{"formula": "free-standing ZrO2 slab (parent phase: monoclinic P21/c, orientation: (-111), cation layers: 6)", "case": "bare, doped with 1 Ca for Zr and 1 O vacancy per 44 Å² cell, dopants in the second cation layer", "xc": "r2SCAN on r2SCAN+rVV10 geometries", "remark": "not checked against measurements; includes a move of the O vacancy to the surface", "E_sol per Ca (rocksalt CaO → monoclinic ZrO2) [eV per Ca]": 0.468, "doping-induced shift of the dopant-side vacuum level relative to the far-side vacuum level [eV]": -0.67}